First-principles data

Calculations on a surface Ga atom (bonded to 4 O, and to N of the adsorbate; 0.8 Å below the adsorbate-free surface's top heavy atom) beside intact adsorbed Hf(NMe2)4 on amorphous InGaZnO4 with 6.9 OH per nm² (coverage 0.86 per nm²) with PBEsol ΔSCF on r²SCAN+rVV10 geometries (remark: its lab check passed, but had no case like this; one small patch, and a learned potential made the glass; the surface is metastable, as it has a lower form; its calibration, in a metal, may not carry over) yield a Ga 2p3/2 binding energy (referenced to the vacuum level of the adsorbate-free surface, calibrated to one measured line) of 1121.53 eV.